Computed values

The etch step (*O)3SiBr + HCl(g) → (*O)2SiBrCl + *OH (HCl breaking the Si-O back bond) on α-cristobalite SiO2(101) with 4.9 single silanols per nm² (1.63 nm² cell) was studied in r2SCAN+rVV10 (remark: so low a frequency is only rough), where its lower bound on the transition state's imaginary frequency equals 32 cm-1.